DFT results

(0 1 0)-oriented Ge3Si surface (No. 26), H-terminated 13.7 Å slab / HSE12 / electron affinity χ 3.21 eV